compound	space group	functional	result	experiment
Ag2CrO4	Fddd, No. 70	r²SCAN	formation energy relative to the convex hull 8 meV atom⁻¹; E_coh per atom 4.11 eV/atom; mass density 5.71 g/cm3	Ag2CrO4 (Pnma): density = 5.6 g/cm³
MgCrBO4	Pnma, No. 62	r2SCAN+U	formation energy relative to the convex hull 0.0 meV atom⁻¹; mass density 3.94 g/cm3	-